bilayer of WSSe (Se-W-S from the bottom) on WSe2 in AbA AcA stacking, stacking sequence read from the bottom up, capital letters denote anions, lattice-matched by strain by HSE06-D3(BJ) on r2SCAN+rVV10 geometries (remark: not checked against measurements) -> potential step ΔV (upper minus lower vacuum) -731.2 mV
a bilayer of WSSe (S-W-Se from the bottom) on MoSe2 in AbA BaB stacking, sites lettered from the bottom, anions in capitals, strained to a common lattice by optB86b-vdW (remark: not checked against measurements) -> potential step ΔV (upper minus lower vacuum) 668.7 mV, wavenumber of the rigid-layer shear mode 16.6 cm⁻¹, out-of-plane rigid-layer mode frequency 29.4 cm⁻¹
a stack of α-In2Se3 (fourfold side down), α-In2Se3 (fourfold side down) and α-In2Se3 (fourfold side up) (bottom to top) in AbBcA BcCaB CbAaC stacking, sites lettered from the bottom, anions in capitals by HSE06-D3(BJ) on r2SCAN+rVV10 geometries (remark: not checked against measurements) -> potential step ΔV (upper minus lower vacuum) -1349.9 mV, out-of-plane 2D polarization (positive upward) -11.952 pC/m
bilayer of WSSe (Se-W-S from the bottom) on MoSSe (S-Mo-Se from the bottom) in AbA BcB stacking, stacking sequence read from the bottom up, capital letters denote anions, lattice-matched by strain by HSE06-D3(BJ) on r2SCAN+rVV10 geometries (remark: not checked against measurements) -> potential step ΔV (upper minus lower vacuum) 26.5 mV
antiparallel bilayer of PtS2 on H-MoTe2 midway between AbA BaC and AbA CbA stacking, stacking sequence read from the bottom up, capital letters denote anions, lattice-matched by strain by rev-vdW-DF2 (remark: not checked against measurements) -> potential step ΔV (upper minus lower vacuum) -322.0 mV
AbC/AcB structure of antiparallel (AP) bilayer PtS₂, anion sites in capitals, lowest plane first, at a biaxial strain of +4% by HSE06-D3(BJ) on r2SCAN+rVV10 geometries (remark: not checked against measurements) -> potential step ΔV (upper minus lower vacuum) 97.5 mV
bilayer of H-WSTe (Te-W-S from the bottom) on MoSe2 midway between AbA BcB and AbA CaC stacking, stacking sequence read from the bottom up, capital letters denote anions, lattice-matched by strain by rev-vdW-DF2 (remark: not checked against measurements) -> potential step ΔV (upper minus lower vacuum) -1245.9 mV
antiparallel bilayer of WSi2N4 on MoSi2N4 in AbBcBbA BaAcAaB stacking, stacking sequence read from the bottom up, capital letters denote anions, lattice-matched by strain by rev-vdW-DF2 (remark: not checked against measurements) -> potential step ΔV (upper minus lower vacuum) 0.8 mV, wavenumber of the rigid-layer shear mode 22.3 cm⁻¹, out-of-plane rigid-layer mode frequency 31.6 cm⁻¹
parallel-stacked SnSe₂ (top)/HfSe₂ (bottom) bilayer in the AbC AbC configuration, stacking sequence read from the bottom up, capital letters denote anions, lattice-matched by strain by optB86b-vdW (remark: not checked against measurements) -> potential step ΔV (upper minus lower vacuum) -61.5 mV, wavenumber of the rigid-layer shear mode 14.9 cm⁻¹, out-of-plane rigid-layer mode frequency 27.7 cm⁻¹
parallel-stacked bilayer H-MoTe₂ (AbA BcB), anion sites in capitals, lowest plane first, at a biaxial strain of -4% by rev-vdW-DF2 (remark: not checked against measurements) -> potential step ΔV (upper minus lower vacuum) -35.6 mV, wavenumber of the rigid-layer shear mode 14.8 cm⁻¹, out-of-plane rigid-layer mode frequency 24.0 cm⁻¹, valence band splitting at the K point (top two bands) 43 meV, ⟨φ⟩_top − ⟨φ⟩_bottom (layer averages of the electrostatic potential at the atoms) -31.7 mV
5-layer stack of WSe2 in AbA BcB CbC BaB AcA stacking, stacking notation starts at the bottom, capitals mark anions by HSE06-D3(BJ) on r2SCAN+rVV10 geometries (remark: not checked against measurements) -> potential step ΔV (upper minus lower vacuum) -135.9 mV, out-of-plane 2D polarization (positive upward) -1.203 pC/m
5-layer stack of WS2 in AbA BcB CaC AbA BaB stacking, stacking notation starts at the bottom, capitals mark anions by HSE06-D3(BJ) on r2SCAN+rVV10 geometries (remark: not checked against measurements) -> potential step ΔV (upper minus lower vacuum) -148.0 mV, out-of-plane 2D polarization (positive upward) -1.310 pC/m
stack of α-In2Se3-type Ga2Se3 (fourfold side down), α-In2Se3-type Ga2Se3 (fourfold side up) and α-In2Se3-type Ga2Se3 (fourfold side up) (bottom to top) in AbBcA BaCcB CbAaC stacking, stacking notation starts at the bottom, capitals mark anions by HSE06-D3(BJ) on r2SCAN+rVV10 geometries (remark: not checked against measurements) -> potential step ΔV (upper minus lower vacuum) 1314.7 mV, out-of-plane 2D polarization (positive upward) 11.641 pC/m
AbbA BaC structure of the antiparallel (AP) bilayer with HfS₂ above GaS, stacking sequence read from the bottom up, capital letters denote anions, lattice-matched by strain by rev-vdW-DF2 (remark: not checked against measurements) -> potential step ΔV (upper minus lower vacuum) -11.5 mV, wavenumber of the rigid-layer shear mode 12.6 cm⁻¹, out-of-plane rigid-layer mode frequency 31.1 cm⁻¹
a parallel bilayer of SnS2 on GaSe in AbbA BcA stacking, sites lettered from the bottom, anions in capitals, strained to a common lattice by rev-vdW-DF2 (remark: not checked against measurements) -> potential step ΔV (upper minus lower vacuum) -167.5 mV, wavenumber of the rigid-layer shear mode 17.0 cm⁻¹, out-of-plane rigid-layer mode frequency 29.4 cm⁻¹
AbC/AcB structure of antiparallel (AP) bilayer SnS₂, P_⊥ = 1 GPa, sites bottom → top, anions uppercase by HSE06-D3(BJ) on r2SCAN+rVV10 geometries (remark: not checked against measurements) -> potential step ΔV (upper minus lower vacuum) 11.6 mV